Calculated properties

| crystal | symmetry | case | method | remark | ²⁹Si Fermi contact term [MHz] | b(²⁹Si) (A∥ = a + 2b) [MHz] |
|---|---|---|---|---|---|---|
| diamond cubic Si | Fd-3m, #227 | Au_Si–Na_i, charge +1, spin 1/2, about Cs symmetry, nucleus: Si with 4 Si at 2.35 to 2.44 Å and 1 Na at 2.79 Å, 4.55 Å from the atom with the most spin, mean of 2 alike | r2SCAN on HSE06 geometries | the ground state is unsure; the isotropic part lacks core polarization | -12.8 | -2.85 |
| 4H-SiC | P6_3mc, #186 | F_C–Mg_Si, 4H polytype, charge 0, spin 1/2, on the hexagonal site of C and the quasi-cubic site of Si, about C1 symmetry, nucleus: Si with 4 C at 1.87 to 1.89 Å, 2.92 Å from the atom with the most spin | DD-PBE0 on HSE06 geometries | this charge is never the stable one; the isotropic part lacks core polarization | -28.1 | -2.41 |
| zinc-blende Si0.5Ge0.5 | - | Cd_Si defect, an ordered alloy, charge -1, spin 1/2, about Cs symmetry, nucleus: Si with 4 Ge at 2.39 to 2.41 Å, 6.2 Å from the atom with the most spin, mean of 2 alike | PBEsol on HSE06 geometries | sensitive to the k-mesh; the isotropic part lacks core polarization | -8.05 | -3.36 |
| β-Si3N4 | P6_3/m, #176 | vanadium at the Si position, charge -2, spin 3/2, about Cs symmetry, nucleus: Si with 4 N at 1.66 to 1.75 Å, 3.18 Å from the atom with the most spin, mean of 2 alike | PBEsol on HSE06 geometries | the isotropic part lacks core polarization | -18.9 | -0.64 |
| hexagonal La2O3 | - | N_O–Si_La, charge -1, spin 1/2, on the O site with 4 La at a mean 2.39 Å, about C1 symmetry, nucleus: Si with 3 O at 1.67 to 1.71 Å, 1 N at 1.70 Å and 1 La at 3.16 Å, part of the defect, 3.92 Å from the atom with the most spin | PBEsol on HSE06 geometries | this charge is never the stable one; the cell is far too small for this state; the isotropic part lacks core polarization | -15.0 | -0.31 |
| ZrSiO4 | I4_1/amd, #141 | V_O–V_O, charge +1, spin 1/2, about C2v symmetry, nucleus: Si with 2 O at 1.65 Å, with the most spin | PBEsol on HSE06 geometries | the isotropic part lacks core polarization | 44.2 | -29.4 |
| Si2N2O | Cmc2_1, #36 | Ni_Si defect, charge +1, spin 5/2, about C1 symmetry, nucleus: Si with 1 O at 1.61 Å and 3 N at 1.71 to 1.76 Å, 3.12 Å from the atom with the most spin | hybrid DFT (HSE06) | the isotropic part lacks core polarization | 4.30 | -0.33 |
| zinc-blende GaAs | - | Si_As–Si_As, charge -1, spin 1/2, about C2v symmetry, nucleus: Si with 4 Ga at 2.38 to 2.44 Å, part of the defect and with the most spin, mean of 2 alike | hybrid DFT (HSE06) | probably depends on the cell's size; the isotropic part lacks core polarization | -8.71 | -20.7 |
| alpha-quartz SiO2 | - | C_Si–Li_i, charge 0, spin 1/2, about C1 symmetry, nucleus: Si with 4 O at 1.61 to 1.62 Å, 2.92 Å from the atom with the most spin | r2SCAN on HSE06 geometries | the isotropic part lacks core polarization | -14.3 | -2.33 |
| sapphire (Al2O3) | - | Si_Al–V_Al, charge -1, spin 1/2, about C1 symmetry, nucleus: Si with 6 O at 1.75 to 1.88 Å, part of the defect, 7.92 Å from the atom with the most spin | DD-PBE0 on HSE06 geometries | the isotropic part lacks core polarization | 0.16 | -0.10 |
| polar orthorhombic HfO2 | Pca2_1, #29 | Si_Hf–Zr_Hf, charge +1, spin 1/2, about C1 symmetry, nucleus: Si with 6 O at 1.78 to 1.87 Å, part of the defect, 1.78 Å from the atom with the most spin | hybrid DFT (HSE06) | the electron may be partly the host's own; the isotropic part lacks core polarization | 32.2 | -0.57 |